Computed values

With PBE, we obtain for a (010) slab of monoclinic Sn3SiGe2C6 in Cm (film 10.2 angstroms in thickness) a γ_surf of 1.76 J m⁻². With LDA, we obtain for a two-dimensional (2D) nanosheet of rhombohedral Li2ReCl6 in R-3 (2-layer) a maximum spin magnetic moment on a single atom of 2.200 μ_B. Calculations on a neutral indium self-interstitial (In_i) in tetragonal In2PAs in P-4m2 (periodic cell with 32 atoms) with PBE yield a calculated HOMO-LUMO gap of 0.000 eV. Calculations on substitutional indium on the cadmium site (InCd) in zinc-blende cadmium selenide in F-43m (site fraction 1/16) with PBEsol yield a ΔE_sub of 0.66 eV. Calculations on a (100) slab of tetragonal LiFeP in P4/nmm (film 5.5 angstroms in thickness) with r²SCAN+rVV10 (remark: doubtful) yield a work function Φ of 4.40 eV. With r2SCAN, we obtain for a (11-20) slab of rhombohedral IrCu in R-3m (film 6.7 angstroms in thickness) a mean nearest-neighbour (NN) spacing of 2.551 Å, a vertical distance between the film's topmost and bottommost nuclei of 5.249 Å and a smallest interatomic separation of 2.539 Å. With r2SCAN, we obtain for a (100) slab of tetragonal Cd2ZnS2Se in I-4m2 (film 8.1 angstroms in thickness) a calculated band-gap energy of 1.95 eV. Calculations on a (100) slab of tetragonal HgCd2SeTe2 in I-4m2 (film 9.2 angstroms in thickness) with HSEsol yield a calculated band-gap energy of 1.53 eV. Calculations on substitutional oxygen on the nitrogen site (ON) (next to 3 Al and 3 Sc) in rhombohedral Sc3Al2N5 in R-3m (20% O-doped) with MS2 (remark: doubtful) yield a net μ_spin per cell of 0.138 μ_B and a maximum spin magnetic moment on a single atom of 0.049 μ_B. Calculations on a (100) slab of tetragonal hafnium oxide (film 5.4 angstroms in thickness) with PBE yield a mean nearest-neighbour (NN) spacing of 2.062 Å, a vertical distance between the film's topmost and bottommost nuclei of 3.873 Å and a smallest interatomic separation of 2.041 Å. Calculations on trigonal ZrTaN2 in P-3m1 with optB88-vdW yield an electronic density of states near the Fermi level (within about 0.2 eV) of 0.403 states/eV per atom and a mean magnitude of the group velocity on the Fermi surface of 4.960 10⁵ m/s. With PBEsol, we obtain for a (010) slab of orthorhombic TiNiGe in Pnma (film 3.7 angstroms in thickness) a work function Φ of 4.50 eV. With PBE+D3(BJ), we obtain for substitutional antimony on the sulfur site (SbS) (next to 3 Nb) in trigonal NbSnS4 in P-3m1 (25% Sb-doped) a lattice constant a of 3.515 Å, a c-axis lattice parameter of 12.29 Å, a doped-site bond distance d_avg, averaged over the 3 nearest neighbours of 2.928 Å and a ΔV/V (per-atom volumes) of 7.839 %. Calculations on a (110) slab of fcc copper (film 6.3 angstroms in thickness) with PBEsol+D3(BJ) yield an electronic density of states near the Fermi level (within about 0.2 eV) of 0.282 states/eV per atom. Calculations on chalcopyrite AgAlS2 in I-42d with r2SCAN (remark: doubtful: it includes the strain energy of another functional's geometry) yield a ΔE_f of -0.92 eV atom⁻¹. With LDA, we obtain for a (11-20) slab of trigonal In2NP in P3m1 (film 3.8 angstroms in thickness) a valence band maximum below the vacuum level of 5.60 eV.